First-principles data

When migration of the B interstitial in cubic Al [Fm-3m] (highest-energy TS for 3D migration, B neighbors: 6 Al) is calculated with DFT-r2SCAN, the minimum B-Al distance is 1.97 Å, the shortest distance from B to any Al site of the undistorted host lattice is 1.41 Å and the jump length λ of the boron atom is 2.82 Å. We ran DFT-r2SCAN on boron trapped by the aluminum vacancy in tetragonal Al2 Cu1 [I4/mcm] (4 Al and 4 Cu around the boron atom) and found that its minimum B-Al distance is 2.20 Å, its minimum B-Cu distance is 2.37 Å and its B offset from the closest perfect-lattice Al position (a vacancy) is 1.25 Å. We ran DFT-r2SCAN on a B interstitial defect in cubic Al1 Os1 [Pm-3m] (most favorable position, B surrounded by 2 Al and 4 Os atoms) and found that its minimum B-Al distance is 1.96 Å, its minimum B-Os distance is 2.07 Å and its shortest distance from B to any Al site of the undistorted host lattice is 1.50 Å.